With rVV10, we obtain for substitutional silicon on the sulfur site in 1T-TiS₂ (site fraction 1/18) a DOS near EF (about ±0.4 eV) of 0.567 states/eV per atom.
Calculations on trigonal CoNiCu₂ in P3m1, no. 156 with PBEsol+SOC yield a DOS near EF (about ±0.4 eV) of 0.787 states/eV per atom, a maximum site-projected spin moment of 1.645 μ_B and a maximum magnitude of the site-projected orbital moment of 0.072 μ_B.
Calculations on P substituting for C in TaMoCN in P-3m1 (1 in 8) with DFT (r2SCAN) yield a DOS near EF (about ±0.4 eV) of 0.322 states/eV per atom.
With DFT (PBEsol), we obtain for a neutral Au-on-V antisite (site 2 of 3) in V5Au in Cmmm (24-atom cell) a DOS near EF (about ±0.4 eV) of 1.038 states/eV per atom.
Calculations on cubic NiIn₂ in Fm-3m, no. 225 with DFT (PBEsol) (remark: doubtful) yield a DOS near EF (about ±0.4 eV) of 0.408 states/eV per atom.
With TM, we obtain for trigonal ordered HfS₀.₆SeTe₀.₄ in P3m1, no. 156 a DOS near EF (about ±0.4 eV) of 0.231 states/eV per atom.
Calculations on hexagonal UIrSn in P-62m, no. 189 with r2SCAN-L yield a DOS near EF (about ±0.4 eV) of 1.037 states/eV per atom, a spin polarization near EF of 71.57 % and a maximum site-projected spin moment of 2.239 μ_B.
Calculations on trigonal SrLaAg₂Ge₂ in P-3m1, no. 164 with BEEF-vdW yield a DOS near EF (about ±0.4 eV) of 0.625 states/eV per atom.
Calculations on substitutional silicon on the germanium site in hexagonal Mn₃Fe₂Ge₃ in P6₃/mcm, no. 193 (site fraction 1/12) with DFT (r2SCAN) yield a DOS near EF (about ±0.4 eV) of 0.474 states/eV per atom, a spin polarization near EF of -33.47 %, a total magnetic moment per cell of 53.99 μ_B and a maximum site-projected spin moment of 3.382 μ_B.
With DFT (PBEsol), we obtain for Co4Ni2Cu in P3m1 a DOS near EF (about ±0.4 eV) of 1.002 states/eV per atom, a spin polarization near EF of -55.73 % and a maximum site-projected spin moment of 1.702 μ_B.
Calculations on a neutral germanium antisite on the iridium site (site 2 of 3) in tetragonal Ca₂Ir₄ZnGe₃ in P-4m2, no. 115 (30-atom host supercell) with BEEF-vdW yield a DOS near EF (about ±0.4 eV) of 0.418 states/eV per atom.
With r2SCAN+SOC, we obtain for Sr2Ag4Zn3In in C222 a DOS near EF (about ±0.4 eV) of 0.456 states/eV per atom.
Calculations on substitutional silicon on the germanium site in orthorhombic Cu₂ZnGeS₂Te₂ in Fmm2, no. 42 (site fraction 1/4) with hybrid DFT (HSE06) yield a DOS near EF (about ±0.4 eV) of 0.018 states/eV per atom.
Calculations on tetragonal Co₂Ni in I4₁/amd, no. 141 with DFT (PBEsol) yield a DOS near EF (about ±0.4 eV) of 1.076 states/eV per atom, a spin polarization near EF of -63.01 % and a maximum site-projected spin moment of 1.680 μ_B.
Calculations on substitutional arsenic on the antimony site in hexagonal ZrPd₂Sb in P6₃/mmc, no. 194 (site fraction 1/8) with vdW-DF3-opt2 yield a DOS near EF (about ±0.4 eV) of 0.570 states/eV per atom.
Calculations on monoclinic PtNb₂Te₆ in C2/m, no. 12 with mBEEF yield a DOS near EF (about ±0.4 eV) of 0.274 states/eV per atom.
With r2SCAN+SOC, we obtain for alpha-Sn a DOS near EF (about ±0.4 eV) of 0.055 states/eV per atom.
Calculations on substitutional palladium on the nickel site in orthorhombic NiCu₂O₄ in Fddd, no. 70 (site fraction 1/4) with hybrid DFT (HSE06) yield a DOS near EF (about ±0.4 eV) of 0.151 states/eV per atom, a spin polarization near EF of -99.58 %, a total magnetic moment per cell of 8 μ_B and a maximum site-projected spin moment of 2.012 μ_B.
Calculations on In3Cu2Co2Sb3 in P3m1 with hybrid DFT (HSE06) yield a DOS near EF (about ±0.4 eV) of 0.327 states/eV per atom.
Calculations on a neutral iridium vacancy defect (next to 12 Ir) in cubic Ir₇In in Fm-3m, no. 225 (32-atom host supercell) with DFT (r2SCAN) yield a DOS near EF (about ±0.4 eV) of 0.739 states/eV per atom.
With DFT (r2SCAN), we obtain for TiVC in I-42d a DOS near EF (about ±0.4 eV) of 0.521 states/eV per atom.
With DFT (r2SCAN), we obtain for substitutional lithium on the nickel site (next to 1 Co and 11 Ni) in tetragonal CoNi₈ in I4/mmm, no. 139 (site fraction 1/24) a DOS near EF (about ±0.4 eV) of 1.031 states/eV per atom, a spin polarization near EF of -72.95 %, a total magnetic moment per cell of 22.43 μ_B and a maximum site-projected spin moment of 2.071 μ_B.
Calculations on tetragonal BaFe₂As₂ with SCAN yield a DOS near EF (about ±0.4 eV) of 0.751 states/eV per atom.
Calculations on rhombohedral Nb₃W₃Mo₂ in R-3m, no. 166 with DFT (r2SCAN) yield a DOS near EF (about ±0.4 eV) of 0.533 states/eV per atom.